Computed values

Q: What does MS0 give for Cd2SSe in #66 (remark: doubtful: it includes the strain energy of another functional's geometry)?
A: The energy relative to the ordered I41/amd structure is 0.296 meV per atom.